Relaxed structures from a DFT study of these cases:
- interstitial He in Ta (P42/mnm)
- a neutral Ta vacancy in Ta (P42/mnm); the lowest of the inequivalent Ta sites
- He trapped at a vacancy in Ta (P42/mnm); the lowest of the inequivalent Ta sites
- He migration by the interstitial mechanism in Ta (P42/mnm)

They can include metastable forms, forms that only their symmetry keeps from distorting, and reference structures, such as a clean host or a free molecule. Many lattices were held, and may come from another functional. Learned potentials proposed many of the starting structures, and made any amorphous part.

A supercell (1 He and 120 Ta atoms), relaxed in r2SCAN:
121
Lattice="10.2208 10.2208 0 -10.2208 10.2208 0 0 10.2208 10.6167" pbc="T T T"
Ta -0.68 2.66 0.013
Ta -4.039 6.185 0.008
Ta -4.755 8.912 -0.001
Ta -7.553 9.528 0.005
Ta 7.559 10.903 0.012
Ta 4.753 11.531 0
Ta 4.033 14.259 0.009
Ta 1.309 14.977 -0.001
Ta 0.689 17.775 0.004
Ta 0.003 20.438 0.004
Ta 3.265 6.952 1.313
Ta -1.851 8.37 1.329
Ta -8.359 12.072 1.332
Ta 1.853 12.067 1.329
Ta -3.251 13.474 1.301
Ta 6.965 13.48 1.329
Ta 3.255 17.182 1.327
Ta -1.855 18.582 1.331
Ta 0.354 6.421 2.648
Ta 1.076 9.145 2.648
Ta 3.799 9.867 2.648
Ta -3.796 10.572 2.644
Ta -1.068 11.288 2.645
Ta -0.353 14.017 2.644
Ta -5.107 15.327 2.589
Ta -0.352 3.798 2.656
Ta -2.445 5.799 2.651
Ta -4.425 7.78 2.653
Ta -6.426 9.881 2.657
Ta 6.422 10.572 2.656
Ta -5.784 12.674 2.656
Ta 4.424 12.667 2.653
Ta -7.772 14.646 2.655
Ta 2.438 14.642 2.653
Ta 5.107 15.334 2.653
Ta -2.453 16.007 2.656
Ta 0.34 16.645 2.657
Ta -4.428 17.993 2.655
Ta 1.073 19.369 2.659
Ta -1.071 21.512 2.655
Ta -3.127 13.35 3.925
Ta -1.848 8.36 3.973
Ta 1.863 12.065 3.972
Ta 6.957 13.487 3.986
Ta -6.967 17.184 3.981
Ta 3.253 17.185 3.985
Ta -1.86 18.593 3.977
Ta 1.852 22.298 3.977
Ta 0.689 7.551 5.308
Ta 2.669 9.529 5.308
Ta 0.013 10.208 5.308
Ta -2.648 10.858 5.308
Ta -5.461 11.525 5.307
Ta 4.752 11.545 5.307
Ta -0.635 12.868 5.308
Ta -6.337 14.213 5.307
Ta 4.036 14.264 5.307
He -4.389 14.611 5.315
Ta -8.945 14.975 5.307
Ta 1.32 14.988 5.307
Ta -1.305 15.683 5.307
Ta 8.896 15.687 5.307
Ta 6.179 16.404 5.307
Ta -3.992 16.56 5.307
Ta 0.685 17.777 5.308
Ta 5.455 19.121 5.307
Ta -4.755 19.166 5.307
Ta 2.667 19.754 5.308
Ta -0.003 20.445 5.308
Ta -2.669 21.143 5.308
Ta -0.699 23.108 5.308
Ta -1.848 8.36 6.643
Ta 1.863 12.065 6.643
Ta 6.957 13.487 6.629
Ta -6.967 17.184 6.635
Ta 3.253 17.184 6.63
Ta -1.86 18.593 6.639
Ta 1.851 22.298 6.639
Ta -3.128 13.351 6.69
Ta 1.076 9.145 7.968
Ta -1.068 11.288 7.971
Ta 4.424 12.667 7.961
Ta -0.352 14.017 7.972
Ta 2.439 14.642 7.961
Ta -5.107 15.328 8.027
Ta 5.107 15.334 7.962
Ta -2.453 16.008 7.958
Ta 7.776 16.019 7.962
Ta 0.341 16.645 7.959
Ta -4.428 17.993 7.959
Ta 5.796 18.001 7.961
Ta 1.073 19.369 7.957
Ta -6.422 20.088 7.968
Ta 3.795 20.102 7.959
Ta -3.799 20.793 7.96
Ta 6.425 20.792 7.972
Ta -1.071 21.512 7.96
Ta 4.435 22.895 7.958
Ta -0.353 24.24 7.96
Ta 2.449 24.866 7.959
Ta 0.354 26.863 7.968
Ta 1.853 12.068 9.286
Ta -3.252 13.474 9.313
Ta -6.955 17.173 9.303
Ta 3.255 17.182 9.288
Ta -1.854 18.582 9.284
Ta 8.369 18.59 9.287
Ta 1.862 22.292 9.284
Ta -3.255 23.7 9.286
Ta 4.033 14.259 10.605
Ta 1.309 14.977 10.615
Ta -1.311 15.687 10.615
Ta 6.183 16.406 10.606
Ta 0.689 17.774 10.612
Ta 5.466 19.133 10.615
Ta 2.668 19.749 10.611
Ta 0.003 20.438 10.612
Ta -2.662 21.124 10.604
Ta -5.467 21.752 10.614
Ta -0.68 23.102 10.603
Ta -1.311 25.907 10.615

A supercell (1 He and 120 Ta atoms), relaxed in r2SCAN:
121
Lattice="10.2208 10.2208 0 -10.2208 10.2208 0 0 10.2208 10.6167" pbc="T T T"
Ta -0.683 2.667 0.008
Ta 0.647 7.572 0.003
Ta -7.553 9.521 0.004
Ta 2.649 9.571 0.003
Ta -0.012 10.233 0.002
Ta -2.671 10.909 0.005
Ta 7.552 10.907 0.007
Ta -0.686 12.892 0.005
Ta 0.698 17.776 0.005
Ta 0.001 20.44 0.004
He 4.672 5.552 0.721
Ta -1.864 8.377 1.334
Ta -8.367 12.061 1.329
Ta 1.848 12.082 1.334
Ta -3.232 13.456 1.338
Ta 6.966 13.48 1.322
Ta 3.261 17.177 1.322
Ta -1.843 18.59 1.329
Ta 3.119 7.099 1.373
Ta -2.445 5.8 2.647
Ta -4.428 7.778 2.647
Ta -5.797 12.671 2.636
Ta 4.424 12.668 2.647
Ta -7.792 14.644 2.65
Ta 2.442 14.647 2.648
Ta 5.111 15.331 2.648
Ta -2.449 16.021 2.637
Ta -4.425 18.012 2.65
Ta -0.351 3.799 2.661
Ta 0.341 6.429 2.665
Ta 1.065 9.157 2.659
Ta -6.424 9.873 2.66
Ta 3.791 9.881 2.665
Ta -3.801 10.576 2.666
Ta 6.423 10.571 2.661
Ta -1.078 11.298 2.664
Ta -0.356 14.023 2.667
Ta 0.349 16.645 2.66
Ta 1.071 19.372 2.661
Ta -1.074 21.515 2.659
Ta -5.102 15.322 2.791
Ta -1.855 8.372 3.976
Ta 1.852 12.074 3.976
Ta -3.259 13.483 3.997
Ta 6.965 13.481 3.982
Ta -6.964 17.182 4
Ta 3.253 17.185 3.981
Ta -1.855 18.594 3.977
Ta 1.851 22.293 3.977
Ta 0.684 7.558 5.319
Ta 2.664 9.535 5.318
Ta -0.001 10.223 5.313
Ta -2.666 10.909 5.319
Ta -5.465 11.529 5.298
Ta 4.754 11.532 5.297
Ta -0.685 12.886 5.319
Ta -6.18 14.255 5.32
Ta 4.036 14.26 5.295
Ta -8.911 14.975 5.305
Ta 1.31 14.979 5.296
Ta -1.309 15.685 5.298
Ta 8.909 15.685 5.297
Ta -4.033 16.4 5.319
Ta 6.185 16.404 5.295
Ta 0.683 17.78 5.309
Ta -4.753 19.132 5.306
Ta 5.464 19.132 5.296
Ta 2.664 19.757 5.309
Ta -0.002 20.444 5.314
Ta -2.668 21.133 5.312
Ta -0.689 23.108 5.312
Ta -1.853 8.37 6.636
Ta 1.854 12.071 6.636
Ta -3.253 13.478 6.638
Ta 6.957 13.488 6.625
Ta -6.96 17.178 6.633
Ta 3.253 17.186 6.622
Ta -1.85 18.597 6.641
Ta 1.849 22.29 6.641
Ta 4.425 12.667 7.944
Ta 2.445 14.645 7.945
Ta 5.101 15.341 7.937
Ta 7.776 16.018 7.944
Ta 5.795 17.995 7.945
Ta 1.073 9.149 7.97
Ta -1.074 11.293 7.974
Ta -0.347 14.016 7.974
Ta -5.105 15.326 7.961
Ta -2.437 16.019 7.957
Ta 0.36 16.642 7.966
Ta -4.423 17.994 7.957
Ta 1.072 19.371 7.965
Ta -6.423 20.087 7.968
Ta 3.799 20.083 7.966
Ta -3.799 20.794 7.965
Ta 6.426 20.787 7.973
Ta -1.077 21.518 7.964
Ta 4.425 22.88 7.957
Ta -0.354 24.242 7.965
Ta 2.447 24.863 7.956
Ta 0.356 26.865 7.969
Ta 1.857 12.064 9.279
Ta -3.25 13.474 9.294
Ta -6.959 17.177 9.292
Ta 3.204 17.236 9.276
Ta -1.862 18.595 9.284
Ta 8.375 18.588 9.28
Ta 1.85 22.301 9.284
Ta -3.258 23.703 9.296
Ta 3.979 14.12 10.527
Ta 6.322 16.463 10.527
Ta 1.315 14.986 10.606
Ta -1.319 15.678 10.611
Ta -4.036 16.4 10.609
Ta -4.755 19.12 10.608
Ta 5.455 19.128 10.606
Ta -5.471 21.727 10.602
Ta 4.761 21.761 10.611
Ta 4.04 24.48 10.61
Ta 1.323 25.2 10.608
Ta -1.286 25.914 10.603

A supercell (1 He and 120 Ta atoms), relaxed in r2SCAN:
121
Lattice="10.2208 10.2208 0 -10.2208 10.2208 0 0 10.2208 10.6167" pbc="T T T"
Ta 1.312 4.763 0.004
Ta -1.314 5.465 0.003
Ta -4.039 6.187 0.002
Ta 6.182 6.187 0
Ta 0.684 7.558 0.002
Ta 5.465 8.911 0.004
Ta 2.668 9.531 0.003
Ta -0.004 10.22 0.015
Ta -2.666 10.907 0.006
Ta 4.761 11.535 0.012
Ta -0.693 12.889 0.013
Ta 4.038 14.263 0.012
Ta 3.251 6.956 1.322
Ta -1.854 8.371 1.335
Ta -8.376 12.076 1.304
Ta 1.852 12.07 1.342
Ta -3.268 13.476 1.321
Ta 6.961 13.482 1.323
Ta 3.256 17.182 1.324
Ta -1.858 18.591 1.328
Ta -0.354 3.795 2.645
Ta 6.418 10.576 2.648
Ta -5.81 12.669 2.622
Ta 0.348 16.643 2.65
Ta -1.08 21.513 2.644
Ta -2.443 5.8 2.654
Ta 0.362 6.418 2.657
Ta -4.428 7.785 2.651
Ta 1.075 9.146 2.657
Ta -6.435 9.884 2.663
Ta 3.796 9.871 2.654
Ta -3.808 10.589 2.667
Ta -1.076 11.295 2.659
Ta 4.423 12.671 2.658
Ta -0.355 14.021 2.657
Ta -7.778 14.632 2.661
Ta 2.442 14.646 2.654
Ta -5.111 15.333 2.654
Ta 5.111 15.338 2.657
Ta -2.446 16.017 2.651
Ta -4.431 18 2.653
Ta 1.066 19.369 2.651
Ta 1.692 22.197 3.904
Ta -1.851 8.37 3.977
Ta 1.857 12.077 3.98
Ta -3.253 13.472 3.981
Ta 6.956 13.486 3.986
Ta -6.968 17.182 3.984
Ta 3.254 17.178 3.986
Ta -1.866 18.583 3.974
Ta 0.685 7.563 5.309
Ta 2.672 9.537 5.309
Ta 0.01 10.224 5.309
Ta -2.642 10.902 5.309
Ta -5.374 11.51 5.309
Ta 4.753 11.538 5.309
He -7.178 12.628 5.304
Ta -0.679 12.895 5.309
Ta 4.036 14.264 5.309
Ta -6.112 14.398 5.311
Ta -8.916 14.994 5.309
Ta 1.314 14.981 5.309
Ta -1.31 15.682 5.309
Ta 8.912 15.699 5.309
Ta -4.021 16.428 5.309
Ta 6.186 16.408 5.309
Ta 0.682 17.766 5.309
Ta -4.759 19.139 5.309
Ta 5.474 19.133 5.309
Ta 2.662 19.732 5.309
Ta -0.042 20.405 5.309
Ta -2.683 21.13 5.309
Ta -0.721 23.116 5.309
Ta -1.851 8.37 6.64
Ta 1.857 12.077 6.637
Ta -3.253 13.472 6.637
Ta 6.956 13.486 6.632
Ta -6.967 17.182 6.634
Ta 3.254 17.178 6.631
Ta -1.865 18.583 6.643
Ta 1.695 22.2 6.712
Ta 1.075 9.147 7.96
Ta -1.075 11.295 7.958
Ta 4.423 12.672 7.96
Ta -0.355 14.021 7.96
Ta 2.442 14.646 7.964
Ta -5.11 15.334 7.965
Ta 5.111 15.338 7.961
Ta -2.445 16.017 7.968
Ta 7.778 16.021 7.964
Ta 0.348 16.643 7.968
Ta -4.431 18 7.966
Ta 5.793 18.006 7.967
Ta 1.067 19.37 7.966
Ta -6.425 20.092 7.963
Ta 3.786 20.105 7.954
Ta -3.802 20.797 7.969
Ta 6.413 20.81 7.951
Ta -1.079 21.513 7.973
Ta 4.412 22.891 7.996
Ta -0.354 24.237 7.973
Ta 2.443 24.853 7.956
Ta 0.362 26.86 7.96
Ta 1.852 12.07 9.275
Ta -3.267 13.476 9.297
Ta -6.971 17.177 9.296
Ta 3.256 17.182 9.294
Ta -1.858 18.591 9.29
Ta 8.367 18.591 9.283
Ta 1.845 22.296 9.312
Ta -3.26 23.703 9.294
Ta -0.004 10.219 10.602
Ta -0.693 12.889 10.604
Ta 4.038 14.263 10.607
Ta -4.756 19.132 10.615
Ta -7.553 19.752 10.614
Ta 7.555 21.127 10.611
Ta -5.46 21.755 10.605
Ta 1.312 25.204 10.613
Ta -1.314 25.907 10.615
Ta 0.683 28 10.615

A supercell (1 He and 120 Ta atoms), relaxed in r2SCAN:
121
Lattice="10.2208 10.2208 0 -10.2208 10.2208 0 0 10.2208 10.6167" pbc="T T T"
Ta -0.718 2.665 0.005
Ta 0.689 7.547 0.006
Ta -7.551 9.534 0.008
Ta 2.665 9.537 0.004
Ta 0.007 10.218 0.007
Ta 10.192 10.198 0.001
Ta -2.648 10.896 0.005
Ta 7.537 10.905 0.003
Ta 4.75 11.537 0.002
Ta -0.682 12.889 0.009
Ta 0.684 17.772 0.003
He -6.605 12.634 0.88
Ta 3.253 6.978 1.319
Ta -1.847 8.366 1.331
Ta 1.852 12.073 1.334
Ta -3.25 13.474 1.324
Ta 6.952 13.484 1.323
Ta 3.252 17.18 1.319
Ta -1.864 18.584 1.331
Ta -8.547 12.002 1.384
Ta -2.446 5.8 2.646
Ta -4.425 7.785 2.646
Ta -3.805 10.585 2.646
Ta 4.419 12.669 2.65
Ta 2.438 14.643 2.648
Ta -5.12 15.33 2.635
Ta 5.107 15.335 2.645
Ta -2.452 16.019 2.648
Ta -4.43 17.995 2.646
Ta -0.367 3.799 2.667
Ta 0.353 6.423 2.664
Ta 1.072 9.148 2.664
Ta -6.429 9.867 2.657
Ta 3.794 9.869 2.66
Ta 6.418 10.574 2.665
Ta -1.077 11.292 2.666
Ta -0.359 14.021 2.659
Ta -7.788 14.669 2.662
Ta 0.346 16.643 2.66
Ta 1.064 19.365 2.655
Ta -1.088 21.512 2.66
Ta -5.76 12.681 2.8
Ta -1.85 8.37 3.974
Ta 1.851 12.072 3.976
Ta -3.257 13.482 3.995
Ta 6.961 13.483 3.983
Ta -6.968 17.19 3.986
Ta 3.256 17.18 3.98
Ta -1.857 18.591 3.977
Ta 1.86 22.309 3.998
Ta 0.687 7.559 5.315
Ta 2.669 9.537 5.315
Ta 0 10.222 5.311
Ta -2.663 10.902 5.311
Ta 4.76 11.533 5.294
Ta -0.689 12.889 5.313
Ta -6.179 14.261 5.325
Ta 4.036 14.259 5.292
Ta -8.906 14.985 5.307
Ta 1.31 14.981 5.298
Ta -1.315 15.685 5.298
Ta 8.908 15.687 5.297
Ta -4.035 16.408 5.295
Ta 6.183 16.41 5.289
Ta 0.685 17.778 5.31
Ta -4.755 19.131 5.293
Ta 5.465 19.126 5.3
Ta 2.667 19.75 5.31
Ta 0.001 20.445 5.317
Ta -2.665 21.129 5.317
Ta -0.686 23.109 5.321
Ta -5.46 11.527 5.354
Ta -1.848 8.373 6.637
Ta 1.842 12.073 6.636
Ta -3.253 13.477 6.639
Ta 6.961 13.476 6.625
Ta -6.963 17.186 6.631
Ta 3.257 17.188 6.622
Ta -1.846 18.593 6.64
Ta 1.855 22.291 6.648
Ta 4.406 12.679 7.931
Ta 2.444 14.652 7.947
Ta 5.117 15.344 7.937
Ta 7.783 16.021 7.948
Ta -4.417 17.998 7.941
Ta 1.075 9.151 7.972
Ta -1.071 11.296 7.964
Ta -0.348 14.018 7.971
Ta -5.109 15.337 7.96
Ta -2.438 16.017 7.956
Ta 0.36 16.644 7.969
Ta 5.801 18.008 7.951
Ta 1.074 19.368 7.968
Ta -6.42 20.09 7.97
Ta 3.796 20.093 7.97
Ta -3.798 20.803 7.974
Ta 6.422 20.802 7.966
Ta -1.07 21.516 7.975
Ta 4.422 22.895 7.975
Ta -0.354 24.241 7.973
Ta 2.442 24.868 7.961
Ta 0.355 26.865 7.965
Ta 1.81 12.058 9.275
Ta -3.265 13.487 9.296
Ta -6.964 17.186 9.292
Ta 3.264 17.186 9.286
Ta -1.841 18.587 9.282
Ta 8.36 18.583 9.283
Ta 1.852 22.296 9.29
Ta -3.251 23.695 9.286
Ta 4.084 14.396 10.518
Ta -5.365 21.711 10.509
Ta 1.315 14.958 10.609
Ta -1.31 15.687 10.61
Ta -4.034 16.4 10.606
Ta 6.184 16.419 10.587
Ta -4.751 19.111 10.59
Ta 5.457 19.135 10.609
Ta 4.035 24.484 10.612
Ta 1.312 25.204 10.612
Ta -1.314 25.902 10.609

A supercell (1 He and 119 Ta atoms), relaxed in r2SCAN:
120
Lattice="10.2208 10.2208 0 -10.2208 10.2208 0 0 10.2208 10.6167" pbc="T T T"
Ta 0.014 0.161 0.01
Ta 0.696 7.565 0
Ta -7.575 9.537 0.002
Ta 2.693 9.539 0.009
Ta 0.005 10.221 0.01
Ta -2.657 10.91 0.005
Ta -5.448 11.534 -0.001
Ta -0.679 12.899 0.012
Ta 0.664 17.831 0.009
He -0.646 3.035 0.828
Ta 3.257 6.956 1.319
Ta -1.845 8.352 1.327
Ta -8.213 12.085 1.317
Ta 1.847 12.069 1.337
Ta -3.245 13.491 1.325
Ta 6.819 13.548 1.296
Ta 3.248 17.193 1.32
Ta -1.846 18.663 1.325
Ta -0.366 3.736 2.623
Ta -2.44 5.778 2.622
Ta 0.348 6.379 2.639
Ta -4.421 7.778 2.648
Ta -6.411 9.87 2.644
Ta 6.426 10.576 2.63
Ta 4.401 12.658 2.647
Ta -7.787 14.632 2.63
Ta 2.429 14.644 2.647
Ta -5.101 15.34 2.644
Ta 5.092 15.342 2.643
Ta -2.432 16.039 2.644
Ta -4.425 18 2.642
Ta 1.076 9.14 2.663
Ta 3.805 9.862 2.666
Ta -3.786 10.573 2.657
Ta -1.065 11.294 2.663
Ta -5.762 12.679 2.651
Ta -0.357 14.022 2.682
Ta 0.354 16.65 2.657
Ta 1.071 19.372 2.658
Ta -1.086 21.44 2.795
Ta -1.841 8.358 3.97
Ta 1.847 12.064 3.989
Ta -3.243 13.491 3.995
Ta 6.958 13.452 3.96
Ta -6.971 17.17 3.98
Ta 3.253 17.179 3.983
Ta -1.851 18.592 3.98
Ta 1.854 22.252 3.956
Ta 0.682 7.534 5.303
Ta 2.665 9.522 5.321
Ta 0.001 10.215 5.308
Ta -2.663 10.911 5.308
Ta -5.467 11.524 5.304
Ta 4.756 11.523 5.304
Ta 4.045 14.247 5.299
Ta -6.18 14.252 5.296
Ta -8.911 14.961 5.283
Ta 1.315 14.966 5.314
Ta -1.312 15.674 5.312
Ta 8.907 15.667 5.278
Ta -4.034 16.396 5.296
Ta 6.189 16.394 5.295
Ta 0.687 17.755 5.324
Ta -4.755 19.123 5.295
Ta 5.472 19.125 5.306
Ta 2.67 19.743 5.308
Ta 0.004 20.428 5.337
Ta -2.664 21.122 5.326
Ta -0.68 23.108 5.318
Ta -0.677 12.895 5.354
Ta -1.853 8.373 6.638
Ta 6.968 13.488 6.62
Ta -6.965 17.179 6.626
Ta 3.257 17.172 6.628
Ta -1.844 18.577 6.647
Ta 1.856 22.286 6.636
Ta 1.869 12.034 6.67
Ta -3.276 13.466 6.652
Ta -1.079 11.257 7.905
Ta 1.063 9.156 7.982
Ta 4.45 12.676 7.958
Ta 2.435 14.633 7.963
Ta -5.123 15.343 7.954
Ta 5.12 15.337 7.955
Ta -2.438 16 7.968
Ta 7.79 16.037 7.951
Ta 0.35 16.603 7.973
Ta -4.425 18.002 7.954
Ta 5.797 17.998 7.956
Ta 1.079 19.361 7.977
Ta -6.417 20.096 7.977
Ta 3.807 20.084 7.965
Ta -3.789 20.795 7.971
Ta 6.43 20.793 7.993
Ta -1.064 21.515 7.983
Ta 4.414 22.885 7.957
Ta -0.354 24.246 7.967
Ta 2.434 24.867 7.952
Ta 0.355 26.873 7.977
Ta -0.37 13.953 8.094
Ta 1.938 12.11 9.317
Ta -3.334 13.537 9.321
Ta -6.975 17.193 9.29
Ta 3.26 17.177 9.29
Ta -1.847 18.573 9.288
Ta 8.375 18.662 9.289
Ta 1.852 22.294 9.287
Ta -3.245 23.714 9.291
Ta 4.043 14.281 10.608
Ta 1.327 15.025 10.589
Ta -1.293 15.7 10.582
Ta -4.026 16.418 10.607
Ta 6.19 16.417 10.602
Ta -4.759 19.129 10.608
Ta 5.516 19.161 10.606
Ta 7.627 21.244 10.614
Ta 4.784 21.763 10.607
Ta 4.035 24.494 10.606
Ta 1.311 25.225 10.607
Ta -1.307 25.931 10.605

A supercell (1 He and 119 Ta atoms), relaxed in r2SCAN:
120
Lattice="10.2208 10.2208 0 -10.2208 10.2208 0 0 10.2208 10.6167" pbc="T T T"
Ta -0.001 0.241 0.009
He -0.748 3.496 0.02
Ta 1.379 4.821 0
Ta -1.301 5.426 0.002
Ta 0.685 7.54 0.007
Ta 2.688 9.528 0.008
Ta -7.589 9.566 0.008
Ta 0.005 10.204 0.009
Ta -2.656 10.902 0.009
Ta 7.624 11.046 0.007
Ta -0.675 12.892 0.009
Ta 1.312 15.018 -0.001
Ta -1.301 15.721 -0.001
Ta 0.661 17.863 0.009
Ta 3.265 6.956 1.326
Ta -1.854 8.338 1.329
Ta -8.264 12.136 1.317
Ta 1.85 12.065 1.334
Ta -3.24 13.491 1.324
Ta 6.837 13.544 1.306
Ta 3.239 17.203 1.325
Ta -1.837 18.686 1.332
Ta -2.442 5.771 2.631
Ta 6.428 10.578 2.644
Ta -1.064 11.283 2.646
Ta -7.769 14.629 2.647
Ta 0.357 16.658 2.641
Ta -0.352 3.729 2.704
Ta 0.356 6.369 2.661
Ta -4.425 7.775 2.651
Ta 1.079 9.125 2.66
Ta -6.418 9.871 2.65
Ta 3.808 9.853 2.665
Ta -3.788 10.565 2.654
Ta -5.763 12.672 2.653
Ta 4.405 12.655 2.654
Ta -0.354 14.025 2.655
Ta 2.431 14.643 2.652
Ta -5.091 15.336 2.654
Ta 5.09 15.339 2.652
Ta -2.426 16.042 2.654
Ta -4.417 18 2.652
Ta 1.062 19.384 2.658
Ta -1.083 21.484 2.768
Ta -1.841 8.343 3.972
Ta 1.849 12.051 3.978
Ta -3.246 13.483 3.989
Ta 6.953 13.463 3.978
Ta -6.962 17.162 3.991
Ta 3.253 17.179 3.986
Ta -1.851 18.589 3.985
Ta 1.866 22.255 3.97
Ta 0.686 7.525 5.313
Ta 2.667 9.517 5.322
Ta 0.001 10.199 5.294
Ta -2.668 10.896 5.298
Ta -5.467 11.518 5.305
Ta 4.754 11.518 5.309
Ta -0.682 12.87 5.29
Ta -6.176 14.243 5.301
Ta 4.045 14.243 5.31
Ta -8.911 14.946 5.3
Ta 1.31 14.948 5.315
Ta -1.311 15.655 5.32
Ta 8.909 15.655 5.296
Ta -4.031 16.389 5.313
Ta 6.19 16.388 5.299
Ta 0.686 17.747 5.32
Ta -4.754 19.117 5.304
Ta 5.467 19.117 5.309
Ta 2.667 19.738 5.311
Ta 0.001 20.42 5.34
Ta -2.668 21.117 5.334
Ta -0.682 23.09 5.343
Ta -1.851 8.369 6.641
Ta -3.269 13.464 6.643
Ta 6.974 13.484 6.632
Ta -6.967 17.179 6.636
Ta 3.259 17.162 6.63
Ta 1.849 22.272 6.648
Ta 1.866 12.035 6.656
Ta -1.841 18.564 6.654
Ta -1.082 11.265 7.869
Ta -0.353 13.951 7.93
Ta 1.062 9.165 7.979
Ta 4.458 12.672 7.961
Ta 2.451 14.629 7.969
Ta -5.13 15.34 7.963
Ta 5.13 15.337 7.96
Ta -2.44 15.991 7.987
Ta 7.795 16.042 7.96
Ta 0.356 16.591 7.971
Ta -4.424 17.996 7.963
Ta 5.804 18.001 7.962
Ta 1.079 19.346 7.976
Ta -6.417 20.093 7.983
Ta 3.807 20.075 7.968
Ta -3.788 20.787 7.979
Ta 6.428 20.799 7.988
Ta -1.064 21.505 7.991
Ta 4.405 22.877 7.961
Ta -0.354 24.246 7.98
Ta 2.431 24.865 7.963
Ta 0.357 26.88 7.994
Ta 1.959 12.133 9.307
Ta -3.382 13.542 9.313
Ta -6.981 17.204 9.297
Ta 3.265 17.177 9.296
Ta -1.855 18.559 9.297
Ta 8.384 18.686 9.293
Ta 1.851 22.287 9.292
Ta -3.24 23.712 9.298
Ta 4.057 14.288 10.614
Ta -4.024 16.404 10.615
Ta 6.196 16.425 10.614
Ta -4.768 19.124 10.615
Ta 5.518 19.162 10.615
Ta -5.451 21.757 10.615
Ta 4.782 21.761 10.616
Ta 4.034 24.494 10.614
